* K2Na3H5 in C2/m: HSE06 computed band gap 4.26 eV
* cubic Y2Pt6B in Fm-3m: HSEsol computed band gap 0.00 eV